Calculated properties

Compound	Symmetry	Case	Method	Remark	²⁹Si A-tensor principal component of least magnitude [MHz]	²⁹Si principal hyperfine coupling constant (intermediate in magnitude) [MHz]	²⁹Si principal hyperfine coupling constant of largest magnitude [MHz]
diamond cubic Si	Fd-3m	Au on Si's site next to Te on Si's site, charge 0, spin 1/2, about Cs symmetry, nucleus: Si with 3 Si at 2.32 Å and 1 Au at 2.35 Å, 2.35 Å from the atom with the most spin	HSE06 hybrid DFT	rough, as it's sensitive to the k-mesh; the isotropic part lacks core polarization	20.5	21.4	23.0
4H-SiC	P63mc	vanadium (V, which isn't a vacancy) on Si's site next to a vacancy of Si, 4H polytype, charge -2, spin 1/2, on the hexagonal site of Si and the quasi-cubic site of Si, about C1 symmetry, nucleus: Si with 4 C at 1.83 to 1.91 Å, 1.83 Å from the atom with the most spin, the higher in isotropic coupling's size of 2 such	HSE06 hybrid DFT	the ground state is unsure; the isotropic part lacks core polarization	28.6	30.6	32.8
β-Si3N4	P63/m, #176	technetium dopant on a silicon site, charge +1, spin 1, about Cs symmetry, nucleus: Si with 4 N at 1.72 to 1.73 Å, 3.0 Å from the atom with the most spin, mean of 2 alike	HSE06 hybrid DFT	the isotropic part lacks core polarization	-6.18	-6.67	-9.73